DFT results

| compound | space group | theory | volume [Å³ per atom] |
|---|---|---|---|
| Mg2CeCu9 | P63/mmc | MACE-MPA-0 (machine-learned potential) | 15 |